At the DFT-HSE06 level, an O-vacancy defect near the HfO₂(100) (orthorhombic)/SiO₂ (amorphous) interface (at a depth of 3.0 Å in amorphous SiO₂ from interface 1, 2-fold coordinated by Si) (remark: one site in one model; a metastable level; this method missed its lab check; includes rebonding) shows an ε_vert(+1 → 0) − E_VBM(orthorhombic HfO₂) of 5.55 eV, an E(q = 0, geometry of q = +1) − E(q = 0, relaxed geometry) of 3.71 eV and a configuration coordinate displacement ΔQ for the +1/0 transition of 11.2 amu^½ Å.